Calculated properties

r²SCAN on HSE06 geometries gives N on B's site next to a vacancy of B in h-BN [P63/mmc] (at the measured lattice, charge +1, spin 1, about C2v symmetry, nucleus: N with 1 N at 1.36 Å and 2 B at 1.44 to 1.45 Å, 1.36 Å from the atom with the most spin, mean of 2 alike) a quadrupolar coupling constant C_Q for nitrogen-14 of 3.42 MHz and a Voronoi spin population of the atom of 0.092 electrons. r²SCAN+rVV10 gives the etch step (*N)2SiF2 + H2O(g) → (*N)SiF2(OH) + *NH (H2O breaking the Si-N back bond; once the site has reacted with 1 HF) on β-Si3N4(10-10) with 4.5 NH2 and 4.5 NH per nm² (1.32 nm² cell) a newly formed Si–O bond distance in the product state of 1.62 Å and a newly formed N–H bond distance in the product state of 1.01 Å. PBEsol + defect scattering theory predicts that interstitial O next to a vacancy of Ir in Al3Ir [P63/mmc] (remark: not checked against measurements; the lattice has imaginary phonons in one or more functionals; a host atom left its site as it relaxed; may depend on the cell's size) has an orientationally averaged specific residual resistivity (dilute limit) of 72.7 μΩ cm per at.%. HSE06 gives the (V_La + Hf_La) complex in hexagonal lanthanum oxide (charge -3, spin 1/2, about C1 symmetry, nucleus: La with 7 O at 2.38 to 2.82 Å, with the most spin) (remark: not fully relaxed; probably depends on the cell's size; the isotropic part lacks core polarization) an isotropic hyperfine constant a_iso of ¹³⁹La of 9.92 MHz and a ¹³⁹La dipolar hyperfine term A_dip (A∥ = A_iso + 2A_dip) of 7.15 MHz. a mean-field microkinetic model on r²SCAN+rVV10//rev-vdW-DF2 (worse than guessing on published processes) predicts that thermal ALD of TiN on N/Ti-terminated TiN(100) from Ti(N(CH3)2)3Cp, then H2, then NH3 (doses: 10 Pa for 2 s then 100 Pa for 10 s then 100 Pa for 10 s, with 5 s purges) (remark: this model missed its lab check; the model lacks some of a nitride's states, so a lack of growth may be false; growth from the precursor alone may be false; the model has no sink for the precursor's carbon, so any that stays limits growth; no growth of TiN; that may be false, as this functional puts deposition too far uphill) has a net N loading per cycle at T = 100 °C of 0.00 atoms/nm², a net Ti loading per cycle at T = 100 °C of 0.00 atoms/nm², a net N loading per cycle at T = 200 °C of 0.00 atoms/nm² and a net Ti loading per cycle at T = 200 °C of 0.00 atoms/nm². HSE06 on r²SCAN geometries predicts that an O atom (bonded to 2 Ga and 1 Zn; 3.64 Å from the defect) at interstitial H (charge -1; as H on metal; nearest metals Zn at 1.6 Å, Zn at 1.7 Å, Ga at 3.3 Å, Zn at 3.4 Å and Zn at 3.5 Å) in amorphous Ga-Zn oxide (Ga:Zn = 1:5) (remark: such values missed their lab check; a learned potential made the glass; usually not the lowest form at this charge; includes a lasting rearrangement of the glass; the sign means little, as η is near 1) has a NQCC C_Q for ¹⁷O of -5.50 MHz. PBEsol predicts that zirconia [P21/c, #14] (baddeleyite form, lattice parameters a < b < c, monoclinic angle β = 99°, under (110)[00-1] shear stress only) (remark: the same calculation in r2SCAN missed its lab check) has an ideal shear strength τ_max (first peak of true stress vs. strain) of 7.23 GPa. r²SCAN gives Sc on Nb's site in NbSi2 [P6222] a q_Bader(Sc) of 1.39 e, a Sc magnetic moment of 0 μB, a defect relaxation volume of 4.0 Å^3, a shortest Sc-Si interatomic distance of 2.63 Å and a shortest Sc-Nb interatomic distance of 3.25 Å.